According to HSE06, monoclinic Al₂InP₃ (#9) has a net magnetic moment μ of 0.00 Bohr magnetons per atom.
At the RPBE level, the tetragonal Al₂RuCo(111) surface (#123) shows a chlorine adsorption energy calculated with the RPBE functional of -1.079 eV.
At the r²SCAN level, the TiP-type HfAs(10-10) surface shows a r2SCAN molecular adsorption energy of NH₃ of -1.33 eV.
At the r²SCAN+U level, monoclinic RuCoSrO₅ (#14) shows a formation enthalpy of -1.76 eV per atom.